DFT results

With MACE-MPA-0 (machine-learned potential), we obtain for NiCo4Lu in P-6m2 an elastic constant C44 of 64.45 GPa.
Calculations on Zn3Cd3STe5 in P3m1 with PBEsol+D3(BJ) yield a mean electron effective mass of 0.10 m_e.
Calculations on Nb4AsP3 in Pmm2 with r2SCAN yield a calculated band gap of 0.0 eV.
Calculations on SnSiC2 in R3m with PBE0@PBE yield a calculated band gap of 2.4 eV.